Computed values

O7Si2TaZr (C2) by LDA (remark: doubtful: it includes the strain energy of another functional's geometry) -> formation energy -2.98 eV/atom
InGaS2 (R3m), on the lattice of InGaSe2 by r2SCAN+D4 -> calculated smallest direct gap 1.025 eV
ZrNi2P2 (I4/mmm) by PBEsol+DMFT -> largest lasting moment of a d shell in the paramagnet 0.023 μB, largest instantaneous moment of a d shell 0.952 μB, mass enhancement of the quasiparticles 1.076
Cu3Au-type Pt3Sn, -2% (001) biaxial strain by PBEsol+SOC -> density of states within about 0.2 eV of the Fermi level 0.291 states/eV per atom, mean Fermi velocity 2.734 10⁵ m/s